According to r²SCAN, monoclinic MgIn8Sn2 (space group C2/m) has an ε2^inter(3 eV) of 9.6 and an ε2^inter(5 eV) of 2.2.
At the r²SCAN level, hexagonal YAu5 (space group P-62m) shows an ε2^inter(3 eV) of 11 and an ε2^inter(5 eV) of 7.2.
At the r²SCAN level, filled skutterudite NdOs4P12 shows an ε2^inter(3 eV) of 11 and an ε2^inter(5 eV) of 20.
At the r²SCAN level, monoclinic Ca2Ir2Sn2B (space group C2/m) shows an ε2^inter(3 eV) of 10 and an ε2^inter(5 eV) of 7.1.
At the r²SCAN level, Ti3Co2Ni (space group P4/mmm) shows an ε2^inter(0.5 eV) of 63, an ε2^inter(0.75 eV) of 40, an ε2^inter(1 eV) of 21, an ε2^inter(1.25 eV) of 15, an ε2^inter(1.5 eV) of 15 and an ε2^inter(2 eV) of 14.
According to r²SCAN, orthorhombic Sc6Cu5Ge (space group Immm) has an ε2^inter(0.5 eV) of 71, an ε2^inter(0.75 eV) of 25, an ε2^inter(1 eV) of 15, an ε2^inter(1.25 eV) of 14, an ε2^inter(1.5 eV) of 11 and an ε2^inter(2 eV) of 9.9.
According to r²SCAN, HoPd2Ge2 (space group I4/mmm) has an ε2^inter(0.5 eV) of 35, an ε2^inter(0.75 eV) of 34, an ε2^inter(1 eV) of 25, an ε2^inter(1.25 eV) of 19, an ε2^inter(1.5 eV) of 14 and an ε2^inter(2 eV) of 9.7.
At the r²SCAN+rVV10 level, Ta2MoTe6 (space group C2/m) shows an ε2^inter(3 eV) of 11 and an ε2^inter(5 eV) of 10.
According to r²SCAN, tetragonal SrScGa2 (space group P4/mmm) has an ε2^inter(3 eV) of 11 and an ε2^inter(5 eV) of 6.0.
At the r²SCAN level, orthorhombic W2Rh5Pt (space group Amm2) shows an ε2^inter(3 eV) of 39 and an ε2^inter(5 eV) of 10.
At the r²SCAN level, orthorhombic TbNiGe (space group Pnma) shows an ε2^inter(0.5 eV) of 34, an ε2^inter(0.75 eV) of 18, an ε2^inter(1 eV) of 14, an ε2^inter(1.25 eV) of 19, an ε2^inter(1.5 eV) of 18 and an ε2^inter(2 eV) of 14.
According to r²SCAN, monoclinic Ba3Mg2Zn4 (space group C2/m) has an ε2^inter(0.5 eV) of 83, an ε2^inter(0.75 eV) of 60, an ε2^inter(1 eV) of 47, an ε2^inter(1.25 eV) of 26, an ε2^inter(1.5 eV) of 18 and an ε2^inter(2 eV) of 9.8.
According to r²SCAN, Mg3Ru2ZnSn3 (space group P-62m) has an ε2^inter(3 eV) of 18 and an ε2^inter(5 eV) of 10.
At the r²SCAN level, orthorhombic Ca3MgAu6Ge4 (space group Imm2) shows an ε2^inter(3 eV) of 17 and an ε2^inter(5 eV) of 5.9.
At the r²SCAN level, tetragonal Sc8Te (space group I4/mmm) shows an ε2^inter(0.5 eV) of 76, an ε2^inter(0.75 eV) of 46, an ε2^inter(1 eV) of 35, an ε2^inter(1.25 eV) of 24, an ε2^inter(1.5 eV) of 18 and an ε2^inter(2 eV) of 14.
At the r²SCAN level, Ta2Nb3Mo3 (space group Immm) shows an ε2^inter(3 eV) of 19 and an ε2^inter(5 eV) of 20.
At the r²SCAN level, SrPd3P (space group P4/nmm) shows an ε2^inter(3 eV) of 10 and an ε2^inter(5 eV) of 4.5.
According to r²SCAN, tetragonal SrYPd2 (space group P4/mmm) has an ε2^inter(3 eV) of 6.0 and an ε2^inter(5 eV) of 6.2.
According to r²SCAN, tetragonal SrMg2InGa (space group I4mm) has an ε2^inter(3 eV) of 14 and an ε2^inter(5 eV) of 3.6.
At the r²SCAN level, BiInTaO6 (space group P42nm) shows an ε2^inter(3 eV) of 1.2 and an ε2^inter(5 eV) of 1.4.
At the r²SCAN level, monoclinic Pt5Ge (space group C2/m) shows an ε2^inter(3 eV) of 14 and an ε2^inter(5 eV) of 8.2.
According to r²SCAN, Zr4Ni2N (space group Fd-3m) has an ε2^inter(0.5 eV) of 62, an ε2^inter(0.75 eV) of 47, an ε2^inter(1 eV) of 34, an ε2^inter(1.25 eV) of 27, an ε2^inter(1.5 eV) of 22 and an ε2^inter(2 eV) of 17.
At the r²SCAN level, orthorhombic Zr4Ga2Al9Si (space group Pmmm) shows an ε2^inter(3 eV) of 20 and an ε2^inter(5 eV) of 13.
At the r²SCAN level, rhombohedral YHf3Rh4 (space group R-3m) shows an ε2^inter(0.5 eV) of 67, an ε2^inter(0.75 eV) of 65, an ε2^inter(1 eV) of 39, an ε2^inter(1.25 eV) of 27, an ε2^inter(1.5 eV) of 23 and an ε2^inter(2 eV) of 16.
At the r²SCAN level, monoclinic Sc5Se2 (space group C2/c) shows an ε2^inter(3 eV) of 7.2 and an ε2^inter(5 eV) of 6.0.
According to r²SCAN+rVV10, monoclinic La4SnBi2Se (space group P2/m) has an ε2^inter(3 eV) of 11 and an ε2^inter(5 eV) of 8.1.
According to r²SCAN, tetragonal Y2PdCu3Al4 (space group P-4m2) has an ε2^inter(0.5 eV) of 69, an ε2^inter(0.75 eV) of 41, an ε2^inter(1 eV) of 28, an ε2^inter(1.25 eV) of 19, an ε2^inter(1.5 eV) of 17 and an ε2^inter(2 eV) of 8.5.
According to r²SCAN, monoclinic Sc3Cu4Zn2 (space group C2/m) has an ε2^inter(0.5 eV) of 94, an ε2^inter(0.75 eV) of 54, an ε2^inter(1 eV) of 36, an ε2^inter(1.25 eV) of 25, an ε2^inter(1.5 eV) of 18 and an ε2^inter(2 eV) of 12.
According to r²SCAN, tetragonal La2YIn9 (space group P4/mmm) has an ε2^inter(0.5 eV) of 60, an ε2^inter(0.75 eV) of 26, an ε2^inter(1 eV) of 41, an ε2^inter(1.25 eV) of 43, an ε2^inter(1.5 eV) of 37 and an ε2^inter(2 eV) of 23.
According to r²SCAN, monoclinic AgAu2Zn4 (space group P21/m) has an ε2^inter(0.5 eV) of 100, an ε2^inter(0.75 eV) of 68, an ε2^inter(1 eV) of 55, an ε2^inter(1.25 eV) of 49, an ε2^inter(1.5 eV) of 41 and an ε2^inter(2 eV) of 29.
According to r²SCAN, tetragonal Ca2IrAgN (space group P4/mmm) has an ε2^inter(3 eV) of 8.5 and an ε2^inter(5 eV) of 3.3.
At the r²SCAN+rVV10 level, orthorhombic Ba3AgAs4 (space group Immm) shows an ε2^inter(0.5 eV) of 5.8, an ε2^inter(0.75 eV) of 4.6, an ε2^inter(1 eV) of 4.6, an ε2^inter(1.25 eV) of 6.4, an ε2^inter(1.5 eV) of 6.9 and an ε2^inter(2 eV) of 9.2.